First-principles data

ωB97M-V/SMD//B3LYP-D4 run on intermediate of the aqueous In(OH)₂(H₂O)-PH₂ + OH⁻ reaction (In–P cleavage, InP cluster model), 4 further explicit waters, etchant at 1 mol/L, hydrolysis; at this point: with the bond broken and no new group other than water on the metal finished: In-P Wiberg bond order (bond to the leaving group) = 0.04, IAO charge on the central In atom = 1.57 e, IAO partial charge of the leaving phosphorus atom = -0.66 e